Computed values

Calculations on CaIrOS2 (space group Cmcm) with LDA (VWN) (remark: doubtful: it includes the strain energy of another functional's geometry) yield an energy of mixing ΔE_mix (reference states: CaIrO3 and CaIrS3, both in space group Cmcm) of 87.71 meV/atom.